DFT results

VFeSb (space group F-43m) by PBEsol (remark: without LO-TO splitting) -> top zone-centre optical mode 287 cm^-1
ordered Hf0.5Zr0.25Ti0.25S2 (space group P-42m, No. 111) by PBEsol -> average volume per atom 19 Å^3/atom
RhRu9 (space group P-6m2, No. 187), +1.2% (0001) biaxial strain by r²SCAN -> mean density of states in a window of roughly ±0.2 eV centred on EF 0.853 states/eV per atom, strain energy per atom 7.283 meV/atom, average in-plane normal stress (+ tensile, − compressive) 7.617 GPa
ordered Mg0.5Cd0.5Cl2, freestanding sheet, +0.75% equibiaxial in-plane strain by HSE06@PBE -> CBM depth below vacuum 3.2 eV
Sb2Se2Te (space group R-3m) by PBE+D3(BJ) -> calculated VBM–CBM gap 0.2 eV
B2 CuSc (space group Pm-3m, No. 221) by MACE-MPA-0 (machine-learned potential) -> bulk modulus 79 GPa
CuSe (space group Cmcm, No. 63) by PBE+D3(BJ) -> unit-cell parameter a 3.870 Å, length of lattice vector b 7.040 Å, lattice constant c 16.86 Å, ρ 6.182 g/cc, mean nearest-neighbor separation 2.346 Å, shortest interatomic distance involving Cu 2.281 Å [lab value: CuSe (klockmannite, P63/mmc): density = 5.99 g/cm³ (natural mineral)]
AlMo2N6W3 (space group Cm, No. 8) by PBE -> average volume per atom 10 Å^3/atom
NaO6ScZr2 (space group Fm-3m, No. 225) by PBE -> average volume per atom 14 Å^3/atom
CdZn3Te4 (space group P3m1) by HSE06@PBE -> calculated VBM–CBM gap 1.5 eV
GeO6SiTi (space group P2, No. 3), -3% strain along [010], no Poisson relaxation by HSE06 -> calculated VBM–CBM gap 6.2 eV
B2 MnPd by r²SCAN (remark: not the ground state) -> net magnetization 2.3 Bohr magnetons per atom
Mo2NbS8W (space group Imm2, No. 44) by PBE+D3(BJ) (remark: doubtful) -> mean density of states in a window of roughly ±0.4 eV centred on EF 0.230 states/eV per atom
ordered BaZr0.5Ti0.5O3 (space group P4/mmm, No. 123) by r²SCAN (remark: doubtful) -> hole effective mass mh* harmonically averaged over directions 1.300 m₀
NiAs-type CuSn (space group P63/mmc, No. 194) by PW91 -> mean density of states in a window of roughly ±0.2 eV centred on EF 0.332 states/eV per atom, Fermi-surface average of vF 11.04 10⁵ m/s
HfO6PbSrTi (space group Pmm2, No. 25), -2.4% [100] uniaxial strain by PBEsol -> unit-cell parameter a 5.484 Å, length of lattice vector b 5.673 Å, lattice constant c 4.190 Å, ρ 7.864 g/cc, mean nearest-neighbor separation 2.048 Å, minimum first-shell distance around Sr 2.607 Å
Se2Te (space group P43212, No. 96), -1% (110) biaxial strain by AM05 -> average electron effective mass 0.22 m₀
Ge2Na (space group P-3m1, No. 164) by r²SCAN -> ΔHf -0.1 eV atom⁻¹
GaGe2SbTe5 (space group P3m1, No. 156), -1.2% (0001) biaxial strain by rev-vdW-DF2 (remark: doubtful: the k-mesh, or the interpolation on it, may be too coarse) -> mean density of states in a window of roughly ±0.2 eV centred on EF 0.327 states/eV per atom
HfMoO8Ti2 (space group P422, No. 89) by PBE -> ρ 6.699 g/cc, mean nearest-neighbor separation 1.945 Å, unit-cell parameter a 5.020 Å, lattice constant c 4.900 Å, mean distance d_avg of the 8 nearest atoms from the Mo site 2.158 Å
IrRu3Si4 (space group Pm) by PBEsol -> mean density of states in a window of roughly ±0.2 eV centred on EF 0.488 states/eV per atom
NiPdPt2Si4 (space group Pm, No. 6) by PBEsol -> average volume per atom 14 Å^3/atom
Na4PNBr2 (space group P3m1) by PET-MAD-S 1.6 (machine-learned potential) (remark: without LO-TO splitting) -> top zone-centre optical mode 1013 cm^-1
ordered Hf0.25Zr0.25Ti0.5O2 (space group Imm2, No. 44) by PBEsol -> average volume per atom 11 Å^3/atom